Crystal	System	Functional	Remark	Binding energy, positive = bound, referenced to 2 separate H interstitial atoms 5.0 Å into the amorphous InGaZnO₄, at EF = EV(a-InGaZnO₄) [eV]
an O vacancy with added 2 H near the interface of amorphous SiO2 on amorphous InGaZnO4 (model 2)	3.2 Å into the amorphous InGaZnO4 from interface 1	hybrid DFT (HSE06)	one site in one model; a nearby site is lower; a lower state of another sort isn't counted; a lower structure may be missing; the passivant doesn't stay bonded at the defect; the defect moves or rebonds away from this site; an unsure charge correction; its depth differs with its charge; not checked against measurements	1.29